Computed values

Cd3N2 (P6_3/mmc) / r²SCAN / density: 7.431 g/cm³ / mean distance to the nearest neighbour: 2.263 Å / lattice constant a: 3.756 Å / lattice constant c: 13.36 Å / mean distance from the Cd site to its first shell of neighbours: 2.322 Å; vs observed: Cd3N2 (Ia-3): density 7.67 g/cm³
In2SbSe (P4/mmm), at the lattice parameters of In2SbTe / PET-OMAD-S (machine-learned potential) / lowest optical phonon at the zone centre (negative if imaginary): -39.81 cm⁻¹
InAl3P4 (Pmm2) / GFN1-xTB (tight binding) / volume: 22.7 Å³/atom
BeHgTe3Zn (Imm2) / LAK (remark: doubtful: it includes the strain energy of another functional's geometry) / energy of formation: -0.28 eV/atom
GeSi2Sn (Cc), ε_[001] = -1%, uniaxial / MS-PBEl / volume: 24.0 Å³/atom
Mn2Nb3Ta (Fmm2) / MACE-MPA-0 (machine-learned potential) / bulk modulus: 191 GPa
AuBa2Bi (Fm-3m) / GGA-PBEsol / energy of formation: -0.86 eV/atom
GePd2Si (P4mm) / HSE (remark: doubtful: it includes the strain energy of another functional's geometry) / energy of formation: -0.55 eV/atom